Computed values

Within LDA, Fe6CoNi2Pd3 [C2/m] (remark: doubtful: it includes the strain energy of another functional's geometry) is found to have an energy of mixing from Fe2NiPd and Fe2CoPd in the Cmmm structure of -1.155 meV/atom.